Computed values

Task: estimate the r2SCAN+rVV10 result for In7NiSe8 in #156 (near pair) (remark: doubtful: the reference from which the result counts may be unsound).
Answer: energy change ΔE on forming the pair from isolated defects -0.211 eV

Task: estimate the HSE06 result for IrPt5Pd4Si5 in #5 (near pair) (remark: doubtful: it includes the strain energy of another functional's geometry).
Answer: energy change ΔE on forming the pair from isolated defects -0.160 eV

Task: estimate the r²SCAN result for In6Ga12As3Bi2Sb13 in Cm (close pair) (remark: doubtful: the reference from which the result counts may be unsound).
Answer: energy change ΔE on forming the pair from isolated defects -0.070 eV

Q: What does GGA-PBEsol give for Sc3Al3SiN5 in #8 (pair arrangement: intermediate) (remark: doubtful: the cells may differ in a second way, such as a distortion that only some of them made, so their differences needn't come from the stated change)?
A: The energy change ΔE on forming the pair from isolated defects is -3.309 eV.

Task: estimate the r2SCAN+D3(BJ) result for Ga8BiSe7 in #12 (near pair) (remark: doubtful).
Answer: energy change ΔE on forming the pair from isolated defects -0.536 eV

Q: What does MACE-MPA-0 (machine-learned potential) give for ZnTa2SO5 in Amm2 (close pair)?
A: The energy change ΔE on forming the pair from isolated defects is -0.858 eV.

Q: What does vdW-DF-C09 give for LuGaB2O5N in #1 (near pair) (remark: doubtful: it includes the strain energy of another functional's geometry)?
A: The energy change ΔE on forming the pair from isolated defects is -0.033 eV.

Q: What does GGA-PBEsol give for CrFe8Ge3 in C2 (far pair) (remark: doubtful: the cell, or its vacuum, may be too small for this result)?
A: The energy change ΔE on forming the pair from isolated defects is 0.035 eV.

Q: What does BEEF-vdW give for Mg2Al4Ti2SO11 in #1 (near pair) (remark: doubtful: it includes the strain energy of another functional's geometry)?
A: The energy change ΔE on forming the pair from isolated defects is -0.690 eV.

Task: estimate the BEEF-vdW result for In6SnP4As2Sb in #5 (pair in the far arrangement) (remark: doubtful: it includes the strain energy of another functional's geometry).
Answer: energy change ΔE on forming the pair from isolated defects 0.051 eV

Q: What does r2SCAN-L give for Yb9Si13Ge2 in P1 (close pair) (remark: doubtful: it includes the strain energy of another functional's geometry)?
A: The energy change ΔE on forming the pair from isolated defects is -0.460 eV.

Task: estimate the r2SCAN+D3(BJ) result for WTiMo2Se7S in #1 (pair arrangement: intermediate) (remark: doubtful: the reference from which the result counts may be unsound).
Answer: energy change ΔE on forming the pair from isolated defects 0.067 eV